DFT results

When CaYRh4Sn2 (P4/mmm) is calculated with DFT (r2SCAN), the largest atomic magnetic moment is 0.16 μB, the magnetic polarization J is 0.05 T and the Fermi-level spin polarization magnitude is 22 %.
When RbWO2F2 (P4/mmm) is calculated with r²SCAN+rVV10 (remark: the magnetic order is undecided), the largest atomic magnetic moment is 0.38 μB, the magnetic polarization J is 0.10 T, the Fermi-level spin polarization magnitude is 66 % and the energy of the lowest non-ferromagnetic order relative to the ferromagnetic state is 0.0 meV per magnetic atom.